With rev-vdW-DF2, we obtain for Al(CH3CH(CH2)CH3)(iPr-amd) adsorbed on Al-terminated NiAl(100) (iPr-amd: N,N'-diisopropylacetamidinate) a longest C–N bond in the adsorbed species of 1.57 angstrom.